Simulation summary

Formula; Space group; Functional; Remark; Result
BaNiO2; No. 43; r2SCAN+U; -; "largest atomic magnetic moment 1.61 μB; magnetisation μ0M 0.00 T; ferromagnetic stabilization energy relative to the lowest competing magnetic order -10 meV per magnetic atom"
Mn8Fe3Ni5; No. 221; r²SCAN; -; "largest atomic magnetic moment 3.46 μB; magnetisation μ0M 2.05 T; absolute value of the spin polarization at EF 99 %; ferromagnetic stabilization energy relative to the lowest competing magnetic order 71.5 meV per magnetic atom"
Ca2MnCoH8; No. 38; PBEsol; the magnetic order is undecided; "largest atomic magnetic moment 1.05 μB; magnetisation μ0M 0.00 T; absolute value of the spin polarization at EF 0.0 %; ferromagnetic stabilization energy relative to the lowest competing magnetic order -3 meV per magnetic atom"
Gd3NCl6; No. 2; r2SCAN+rVV10; the magnetic order is undecided; "largest atomic magnetic moment 6.87 μB; magnetisation μ0M 0.33 T; ferromagnetic stabilization energy relative to the lowest competing magnetic order -2 meV per magnetic atom"